First-principles data

In7GaSb5As3 (P3m1) | revTPSS (remark: doubtful: it includes the strain energy of another functional's geometry) | ΔHf: 0.0 eV per atom
Bi1 Ge1 Sc1 Se2 Y3 (Pm, no. 6) | MS-PBEl (remark: doubtful: it includes the strain energy of another functional's geometry) | ΔHf: -1.4 eV per atom
Cd5BeS3Se3 (P3m1) | r²SCAN | ΔHf: -0.8 eV per atom
Pb4 S2 Sn1 Te3 (I4mm, no. 107) | r²SCAN (remark: doubtful: it includes the strain energy of another functional's geometry) | ΔHf: -0.5 eV per atom
UAgP2 (I4/mmm) | GGA-PBEsol | ΔHf: -0.5 eV per atom
Si7Ge2Sn5 (R3m) | revTPSS (remark: doubtful: it includes the strain energy of another functional's geometry) | ΔHf: 0.1 eV per atom
Hf5 Mg5 Mn1 Zr1 (Imm2, no. 44) | r²SCAN | ΔHf: 0.2 eV per atom
F2 Li2 S1 Sr2 Te1 (P4mm, no. 99) | r²SCAN+rVV10 | ΔHf: -2.7 eV per atom
Ag2SiS3 (Cc) | PET-OMat-S+D3(BJ) (machine-learned potential) | ΔHf: -0.4 eV per atom
CoNi2InSb (P3m1) | r²SCAN | ΔHf: 0.0 eV per atom
LaInH6 (R-3m) | MACE-MPA-0 (machine-learned potential) | ΔHf: -0.1 eV per atom
ScRh2CoB (P4/mmm) | r²SCAN | ΔHf: -0.7 eV per atom
Ba2 Se6 Sr1 W1 (C2/m, no. 12) | HSE | ΔHf: -1.3 eV per atom
Hf1 S8 Sn2 Ti1 (P2/m, no. 10) | DFT-LDA (remark: doubtful: it includes the strain energy of another functional's geometry) | ΔHf: -1.0 eV per atom
Co1 Pd2 Zn1 (P4mm, no. 99) | HSE (remark: doubtful) | ΔHf: -0.3 eV per atom
Hf6PtSn (P-3) | GGA-PBEsol | ΔHf: -0.5 eV per atom
Cd2 Pb1 Se4 Zn1 (P1, no. 1), P1 order with 54% unlike pairs | GGA-PBEsol | ΔHf: -0.5 eV per atom
Ag1 Cu1 Ga4 Ni6 (I4/mmm, no. 139) | BEEF-vdW | ΔHf: -0.2 eV per atom
C4 Si1 V2 Zr1 (P3m1, no. 156) | r²SCAN | ΔHf: -0.1 eV per atom
Mg1 Pb5 Se6 (R32, no. 155) | GGA-PBEsol | ΔHf: -0.5 eV per atom
In1 Sc2 Zr1 (P4/mmm, no. 123) | MS0 | ΔHf: -0.3 eV per atom
Be2 S1 Se4 Zn3 (I-4m2, no. 119) | optPBE-vdW | ΔHf: -0.8 eV per atom
Cr1 P4 V3 (Pm, no. 6) | GGA-PBEsol | ΔHf: -0.8 eV per atom
Mg2Al2CdS6 (C2/m) | PET-OMat-S (machine-learned potential) | ΔHf: -1.1 eV per atom